First-principles data

## RuAlLa₂O₆ [P4/mmm], lattice parameters set to La₂TiRuO₆ values
DFT (LDA) results
mean nearest-neighbour (NN) spacing: 2.072 Å
mean bond length between the Al site and its 6 nearest neighbours: 1.915 Å

## Co4GeSi3 [R3], at 4 GPa
GFN1-xTB (tight binding) results
remark: without LO-TO splitting
highest-frequency Γ mode without LO–TO splitting: 431 1/cm

## D022 Al₃Ta [I4/mmm], +2% axial strain along [110] at fixed cross-section
PET-OMat-S (machine-learned potential) results
min. optical phonon freq. at Γ (imag. as negative): 165.1 1/cm

## AlInO₃ [P6₃/mmc], -2% equibiaxial strain in (0001)
DFT-PBEsol results
relative change in the (0001) interplanar spacing: 1.714 %

## BiScSb₂Se₂Te₄, two-dimensional structure
DFT-HSE06 results
theoretical band gap: 1.3 eV

## B2 FeCo, under uniaxial strain of +2.4% in the [001] direction
MEAM (force field) results
strain energy per atom: 1.583 meV per atom
uniaxial stress σ (positive in tension): 1.742 GPa

## PtRuMn₆N₂ [P4/mmm], -1% equibiaxial strain in (110)
DFT-PBE results
remark: doubtful
unit cell dimension a: 3.880 Å
lattice parameter c: 7.677 Å
volumetric mass density: 9.395 g/cm³
mean nearest-neighbour (NN) spacing: 2.079 Å
minimum distance from N to its nearest neighbors: 1.913 Å
longest N–neighbour distance in the first coordination sphere: 1.945 Å

## Rb2NiTe2 [Immm], +4.5% shear strain between [100] and [010]
DFT-PBE results
remark: without LO-TO splitting
highest-frequency Γ mode without LO–TO splitting: 232 1/cm

## Mo3Ir3Ge2Si [P-6]
DFT-PBEsol results
volumetric mass density: 13.12 g/cm³
mean nearest-neighbour (NN) spacing: 2.441 Å
unit cell dimension a: 6.236 Å
lattice parameter c: 3.901 Å
mean bond length between the Ir site and its 12 nearest neighbours: 2.746 Å

## B₂AsSb [P-4m2], -1% equibiaxial strain in (001)
GW (G0W0@PBE) results
theoretical direct band gap: 1.421 eV

## Bi₂SbS₃ [P-3m1], at 1.5 gigapascals
LAK results
remark: doubtful
N(EF): 0.471 states/eV per atom

## ordered Ga₀.₅Al₀.₅P₀.₂₅As₀.₇₅ [P-4m2], +1% biaxial strain in (001), no Poisson relaxation
DFT-PBEsol results
remark: doubtful
static dielectric constant: 13

## Sc₂O₃ [R3m], +2.4% axial strain along [11-20] at fixed cross-section
CHGNet 0.3.0 (machine-learned potential) results
strain energy per atom: 5.494 meV per atom
uniaxial stress σ (positive in tension): 5.679 GPa

## Al₂InSb₃ [P3m1], under uniaxial strain of +0.5% in the [1-100] direction
DFT-PBE results
average Poisson strain: -0.123 %

## SrCsI₃ [P1]
DFT-PBE results
remark: doubtful
reciprocal of the direction-averaged inverse hole effective mass: 1.562 mₑ

## CoFe₄ [R-3m], -2.4% equibiaxial strain in (0001)
EAM (force field) results
volume: 11 Å3/atom